Calculated properties

PdAuSe4 (space group P2/m) was studied in DFT (r2SCAN), where its modulus of rigidity equals 20.7 GPa, its tensile modulus equals 52.1 GPa, its Poisson's ratio ν equals 0.26, its calculated density equals 7.56 g/cm3, its bulk modulus (K) equals 30.9 GPa and its A_U equals 1.9.
Within DFT (r2SCAN), Co2Ni5Pt2 (space group C2/m, monoclinic) is found to have a mean Bader atomic volume of cobalt of 10.1 Å3, a mean Bader atomic volume of nickel of 10.6 Å3 and a mean Bader atomic volume of platinum of 16.6 Å3.
Within DFT (r2SCAN), Mn3Pt12Sn (space group P4/mmm, tetragonal) is found to have a nearest-neighbour Mn–Pt distance of 2.76 Å, a minimum Pt–Pt interatomic distance of 2.76 Å and a nearest-neighbour Pt–Sn distance of 2.79 Å.
KCu3O2(AsO4)2 (space group C2/m) was studied in DFT (r2SCAN), where its magnetization M equals 0.1 Bohr magnetons per atom.
Within DFT (r2SCAN), YSc4Se6 (space group Cmcm, orthorhombic) is found to have an orbital-resolved DOS at E_F for Y 4d (eV⁻¹ per Y atom) of 0.19, an orbital-resolved DOS at E_F for Sc 3d (eV⁻¹ per Sc atom) of 0.88 and an orbital-resolved DOS at E_F for Se 4p (eV⁻¹ per Se atom) of 0.048.
La8Sn5As (space group I-4, tetragonal) was studied in DFT (r2SCAN), where its orbital-resolved DOS at E_F for La 5d (eV⁻¹ per La atom) equals 1.24, its orbital-resolved DOS at E_F for La 4f (eV⁻¹ per La atom) equals 0.081, its orbital-resolved DOS at E_F for Sn 5s (eV⁻¹ per Sn atom) equals 0.010, its orbital-resolved DOS at E_F for Sn 5p (eV⁻¹ per Sn atom) equals 0.11, its orbital-resolved DOS at E_F for As 4s (eV⁻¹ per As atom) equals 0.010 and its orbital-resolved DOS at E_F for As 4p (eV⁻¹ per As atom) equals 0.055.
Within r2SCAN shifted to the HSE06 gap+SOC, W2MoTe4Se2 (space group P3m1, trigonal) is found to have a static refractive index n(0) of 3.72, a high-frequency dielectric constant of 13.8, a refractive index n (λ = 589 nm) of 4.17, a long-wavelength refractive-index anisotropy of 0.826, a birefringence (λ = 589 nm) of 0.903 and an absorption threshold for vertical transitions at α = 1 μm⁻¹ of 1.21 eV.
ScZnGa4 (space group Immm) was studied in DFT (r2SCAN) (remark: metallic, and in good metals electrons carry most of the heat), where its K/μ equals 2.19, its compressional wave velocity equals 4.51 km/s, its transverse sound velocity equals 2.41 km/s, its Debye sound velocity v_D equals 2.69 km/s, its Debye temperature equals 312 K and its minimum lattice thermal conductivity equals 0.79 W m⁻¹ K⁻¹.
Within DFT (r2SCAN), Sm(OH)2F (space group P2_1/m, monoclinic) is found to have a nearest-neighbour O–H distance of 0.96 Å and a nearest-neighbour Sm–F distance of 2.40 Å.
FeAuAl2 (space group P4/mmm) was studied in DFT (r2SCAN), where its orbital-resolved DOS at E_F for Fe 3d (eV⁻¹ per Fe atom) equals 0.38, its orbital-resolved DOS at E_F for Au 5d (eV⁻¹ per Au atom) equals 0.067 and its orbital-resolved DOS at E_F for Al 3p (eV⁻¹ per Al atom) equals 0.14.
Na5Bi(P2O7)2 (space group P-1) was studied in DFT (r2SCAN), where its nearest-neighbour P–O distance equals 1.50 Å, its nearest-neighbour Bi–O distance equals 2.20 Å and its nearest-neighbour Na–O distance equals 2.28 Å.
Within DFT (r2SCAN), Ca2YAu3 (space group Cmmm, orthorhombic) is found to have a DOS(E_F) of 0.58 per eV per atom.